formula	space group	system	functional	remark	result
the gas-phase reaction ZnHCl → Zn + HCl	-	-	r2SCAN-D4//PBE0-D3(BJ)	not checked against measurements	reaction enthalpy at 298 K 135.3 kJ/mol
the reactant complex of the gas-phase ligand exchange ZrCl4 + SiH(CH3)3 → ZrHCl3 + SiCl(CH3)3	-	singlet	ωB97X-D3(BJ)	-	entropy at 298 K and 1 bar relative to the separated reactants -138.1 J/(mol K); total Hirshfeld charge on the first reactant's atoms -0.12 e
amorphous HfO2 with 6.7 OH/nm²	-	reaction [C6H5N]H* + Hf(NEtMe)4 → [C6H5N]Hf(NEtMe)3* + HNEtMe (Hf(NEtMe)4 = tetrakis(ethylmethylamido)hafnium) at a full inhibitor layer of aniline (bound by aniline + OH* → C6H6N* + H2O; 4.2 per nm²), less one molecule per cell,, supercell area 1.19 nm², p_gas = 10 Pa	transition-state theory on ωB97M-V//r2SCAN+rVV10	not checked against measurements; crowded by its periodic images; one patch of a glass that a learned potential made; with estimated vibrations	log10 of the net rate per site in s⁻¹, ignoring competing reactions (150 °C) -4.5; log10 of the net rate per site in s⁻¹, ignoring competing reactions (250 °C) -4.3; log10 of the net rate per site in s⁻¹, ignoring competing reactions (350 °C) -4.2
LaF3 surface with (0001) orientation	-	ligand transfer F* + SiBr4 → Br* + SiFBr3, which hands Br to a top La atom (originally bonded to 9 F), 1.33 nm² slab cell	transition-state theory on ωB97M-V//r2SCAN+rVV10	r2SCAN+rVV10 missed its lab check on barriers	log10 of the rate of crossing the barrier in s⁻¹ (from the gas at 1 Torr, per free site, 250 °C) 4.0; log10 of the rate of crossing the barrier in s⁻¹ (from the gas at 1 Torr, per free site, 350 °C) 3.5; log10 of the rate constant of crossing the barrier in s⁻¹ (from the adsorbed state, 150 °C) 9.0; log10 of the rate constant of crossing the barrier in s⁻¹ (from the adsorbed state, 250 °C) 9.7; log10 of the rate constant of crossing the barrier in s⁻¹ (from the adsorbed state, 350 °C) 10.1
AlTiN2	I4_1/amd	neutral V_{Al} defect, reconstructed geometry, one Ti leaves its site to form an antisite Ti_Al, μ_Al = μ(pure Al)	r2SCAN meta-GGA	not checked against measurements	formation energy 0.95 eV
AlIr	Pm-3m	N bound to the Al vacancy, N adjacent to 3 Al and 2 Ir	PBEsol on rescaled r2SCAN geometries	not checked against measurements; the real crystal is probably full of vacancies, unlike this ideal one	binding energy of interstitial N to the vacancy (positive if they attract, without zero-point energy) 0.10 eV; binding energy of interstitial N to the vacancy (positive if they attract, with zero-point energy from r2SCAN) 0.09 eV
atomic neon (one atom) on a freestanding monolayer h-BN nanosheet with a single B-site vacancy	-	saddle-point configuration for penetration	r2SCAN+rVV10	-	largest displacement of an atom of the sheet 1.06 Å; deformation energy of the sheet 1.42 eV; net spin moment 1 μB; size of the largest atomic moment that opposes the main one (in its PAW sphere) 0.66 μB; size of the largest atomic moment (in its PAW sphere) 0.66 μB
diamond cubic Si	Fd-3m	Fe on Si's site, charge +1, spin 3/2, about Cs symmetry, nucleus: Fe with 4 Si at 2.36 to 2.43 Å, part of the defect and with the most spin	HSE06 hybrid DFT	transition-metal guests' couplings missed their lab check; not fully relaxed; may be spin-contaminated; not a gapped ground state in this method; sensitive to the k-mesh; the orbital term is left out, and may be large	principal ⁵⁷Fe hyperfine value (smallest in size) 10.3 MHz; principal ⁵⁷Fe hyperfine value (middle in size) -10.6 MHz; principal ⁵⁷Fe hyperfine value (largest in size) -11.6 MHz; core-polarization part of the isotropic ⁵⁷Fe hyperfine coupling -33.2 MHz
InGaZnO4	P2/m	interstitial N, Ga and Zn ordered in rows, charge +2, spin 1/2, about Cs symmetry, nucleus: In with 6 O at 2.10 to 2.39 Å, 3.07 Å from the atom with the most spin, mean of 2 alike	DD-PBE0 on HSE06 geometries	the isotropic part lacks core polarization	isotropic ¹¹⁵In hyperfine coupling a 50.1 MHz; axial ¹¹⁵In hyperfine coupling b (A∥ = a + 2b) 3.18 MHz
bare C54-TiSi2(001)	-	reaction Ru(cymene)(chd) → Ru(cymene)* + chd* (with further changes of bonds; Ru(cymene)(chd) = (1,3-cyclohexadiene)(p-cymene)ruthenium), 1.57 nm² cell	r2SCAN+rVV10	the slab has a lower form	Bader charge of the reacting Ti atom at the transition state 1.30 e; Bader charge of the reacting Si atom at the transition state 0.01 e; Bader charge of the reacting Ru atom at the transition state -0.84 e
amorphous mixed oxide of indium, gallium and zinc in the atomic proportions 3:2:1	-	Zn atom (bonded to 5 O; 3.48 Å from the defect) at an O vacancy (charge 0; the missing O was bonded to 3 In and 1 Ga; nearest metals In at 1.4 Å, Ga at 2.1 Å, In at 2.3 Å, In at 2.6 Å and Zn at 3.3 Å)	HSE06 on r2SCAN geometries	such values missed their lab check; a learned potential made the glass; it may ionize in a larger cell	quadrupole coupling C_Q of ⁶⁷Zn 17.9 MHz
rhombohedral AlLaO3	-	V_{O} defect, ground-state configuration in each charge state	HSE06 hybrid DFT	rough, as the host's stress is far from linear; not checked against measurements	lowest principal value of the elastic dipole (positive if it expands the crystal) (charge +2, Fermi level at the valence band top) -0.5 eV; middle principal value of the elastic dipole (positive if it expands the crystal) (charge +2, Fermi level at the valence band top) -0.2 eV; highest principal value of the elastic dipole (positive if it expands the crystal) (charge +2, Fermi level at the valence band top) 2.0 eV